With rev-vdW-DF2//r²SCAN+rVV10, we obtain for the reaction La(tfac)2* + Cl* + Htfac(g) → La(tfac)3* + HCl(g) (tfac = trifluoroacetylacetonate) at a top La atom (originally bonded to 8 Cl) on LaCl3(10-10) (1.96 nm² cell) (remark: not checked against measurements) a ligand uptake energy (negative = exothermic) of 0.20 eV.

Calculations on a pair made of nitrogen incorporated on the oxygen sublattice and magnesium incorporated on the aluminum sublattice in corundum (alumina) (charge 0, spin 1, about C1 symmetry, nucleus: Al with 5 O at 1.84 to 1.97 Å and 1 N at 1.91 Å, 1.91 Å from the atom with the most spin) with r²SCAN on HSE06 geometries yield a quadrupole coupling constant C_Q(²⁷Al) of -4.30 MHz and a ∫(ρ↑ − ρ↓) dV over the atom's Voronoi cell of -0.007 electrons.

With r²SCAN+rVV10, we obtain for a single Fe atom adsorbed at the B step edge (triangular microfacet) of Pt(111) (remark: the slab's magnetism may be an artefact) an energy change for attachment to the step from the lower terrace, relative to the terrace site of -0.797 eV.

With r²SCAN, we obtain for a pair made of sodium incorporated on the calcium sublattice and sodium incorporated on the calcium sublattice in fluorite calcium fluoride (in its lowest form at each charge) (remark: the spin is unsure; not checked against measurements) a relaxation volume of the defect with charge 0 of 3.6 Å³.

With HSE06, we obtain for tungsten incorporated on the cadmium sublattice in cadmoselite (cadmium selenide) (remark: unreliable, as a larger cell changes the relaxation energy greatly) an E_rel (h⁺ capture at q = +1) of 0.39 eV.

With r²SCAN+rVV10//rev-vdW-DF2, we obtain for MoF₆(ads) → MoF₅(ads) + F(ads) on Mo(321) at an Al precoverage of 5.4 nm⁻² (1.11 nm² cell) (remark: the same calculation in rev-vdW-DF2 missed its lab check on clean surfaces' barriers; the top lies below the separated reactants or products) an activation barrier relative to the adsorbed reactant of -0.09 eV and a transition-state energy relative to the gas-phase reactant of -4.08 eV.

Calculations on the etch step (*Ge)(*GeH)2GeH + HF(g) + H2O(g) → (*GeH)2GeHF + *GeH + H2O(g) (HF breaking the Ge-Ge back bond, with H2O as the proton's relay) on H-covered Ge(110) with one adatom bound to each topmost Ge (1.36 nm² cell) with transition-state theory on HSE06-D3(BJ)//r²SCAN+rVV10 with a ωB97M-V cluster correction (remark: r2SCAN+rVV10 missed its lab check on barriers) yield a log base 10 of the per-second reaction rate constant of the adsorbed species at 25 °C of -20.2, a log base 10 of the per-second reaction rate constant of the adsorbed species at 250 °C of -7.3 and a log base 10 of the per-second reaction rate constant of the adsorbed species at 600 °C of -0.6.

Calculations on near-interfacial O_i defect in an a-Al₂O₃/a-In₃GaZn₂O₈ stack (2.5 Å into the amorphous In3GaZn2O8 from interface 2, bonded to 1 Ga + 2 In + 1 Zn at charge +1, bonded to 3 In + 1 Zn at charge -2) with HSE06 (remark: one site in one model; one charge is only metastable; the glass itself may hold the carrier; not converged with the cell's size; this method missed its lab check) yield a (0/-1) charge transition level above the VBM of amorphous In₃GaZn₂O₈ of 2.57 eV, an E_C − E_t (0/-1, a-In₃GaZn₂O₈) of -0.31 eV, a (0/-1) charge transition level above the VBM of amorphous Al₂O₃ of 3.06 eV and an E_C − E_t (0/-1, a-Al₂O₃) of 2.37 eV.

Calculations on Si-terminated Mo₃Si(110) with 14.8 H per nm² preadsorbed plus a further adsorbed H atom (1.35 nm² cell) with rev-vdW-DF2 yield an adsorbate net charge from Bader charge analysis of -0.60 e, an adsorption-induced work function shift Δφ of -0.07 eV and a wavenumber of the stiffest harmonic adsorbate mode of 2064 1/cm.

Calculations on Ca on Hf's site next to interstitial Cu in monoclinic HfO2 (P21/c) (charge 0, spin 1/2, about C1 symmetry, nucleus: O with 1 Cu at 1.90 Å, 2 Hf at 2.05 to 2.13 Å and 1 Ca at 2.32 Å, 1.9 Å from the atom with the most spin) with DD-PBE0 on HSE06 geometries yield an a_iso(¹⁷O) of -33.9 MHz, a ¹⁷O anisotropic HFCC A_aniso (A∥ = A_iso + 2A_aniso) of -16.3 MHz, a nuclear quadrupole coupling constant of ¹⁷O of -3.64 MHz and a ∫(ρ↑ − ρ↓) dV over the atom's Voronoi cell of 0.091 electrons.

Calculations on layered hexagonal (held flat) GaN with In on 16.7% of the cation sites (clamped to the wurtzite phase's (0001) plane at -3% biaxial strain, one quasi-random Ga40In8N48 cell) with PBEsol (remark: not checked against measurements) yield an energy above the wurtzite film of 625.7 meV per formula unit.

With PBEsol, we obtain for Zn_3 cluster on the clean InP(110) surface (lowest form found, unreacted with the surface) (remark: the same calculation in r2SCAN+rVV10 missed its lab check; may include a change of the surface itself; the intact adatom is only metastable) a per-atom dissociation energy of the supported cluster into isolated adatoms of 0.11 eV and an E_(N−1) + E_1 − E_N (adsorbed clusters and isolated adatom) of 0.42 eV.